{"formula": "amorphous Si82La12Al6 oxynitride with 48% N", "xc": "r2SCAN+rVV10", "remark": "a learned potential made the glass", "ε∞": 3.43, "static relative permittivity": 8.99}
{"formula": "glassy Zn0.48Ge0.3Ga0.22O1.41", "xc": "r2SCAN+rVV10", "remark": "a learned potential made the glass", "ε∞": 3.54, "static relative permittivity": 11.1}
{"formula": "glassy silicon zirconium boron oxynitride (Zr/(Si+Zr+B) = 0.15, B/(Si+Zr+B) = 0.08, N/(N+O) = 0.55)", "xc": "r2SCAN+rVV10", "remark": "a learned potential made the glass", "ε∞": 3.67, "static relative permittivity": 8.59}
{"formula": "amorphous Hf81Al19 oxide", "xc": "r2SCAN+rVV10", "remark": "a learned potential made the glass", "ε∞": 4.19, "static relative permittivity": 18.3}
{"formula": "glassy Ga0.32In0.24Sn0.24Zn0.2O1.52", "xc": "r2SCAN+rVV10", "remark": "a learned potential made the glass", "ε∞": 4.12, "static relative permittivity": 14.3}
{"formula": "glassy Ti0.55Ta0.45O2.225", "xc": "r2SCAN+rVV10", "remark": "a learned potential made the glass", "ε∞": 4.96, "static relative permittivity": 24.4}
{"formula": "amorphous Zn68In32 oxide", "xc": "r2SCAN+rVV10", "remark": "a learned potential made the glass", "ε∞": 4.50, "static relative permittivity": 15.0}
{"formula": "glassy Ge0.07Sb0.12Se0.81", "xc": "r2SCAN+rVV10", "remark": "a learned potential made the glass", "ε∞": 8.59, "static relative permittivity": 15.0}
{"formula": "glassy Si0.85Al0.09Sr0.06O1.9", "xc": "r2SCAN+rVV10", "remark": "a learned potential made the glass", "ε∞": 2.24, "static relative permittivity": 4.78}
{"formula": "amorphous Sc37Hf35Zr28 oxynitride with 12% N", "xc": "r2SCAN+rVV10", "remark": "a learned potential made the glass", "ε∞": 4.86, "static relative permittivity": 23.0}
{"formula": "glassy Hf0.53Ba0.35Zr0.12O1.65", "xc": "r2SCAN+rVV10", "remark": "a learned potential made the glass", "ε∞": 3.81, "static relative permittivity": 17.0}
{"formula": "glassy As0.16Te0.06Se0.78", "xc": "r2SCAN+rVV10", "remark": "a learned potential made the glass", "ε∞": 8.64, "static relative permittivity": 12.9}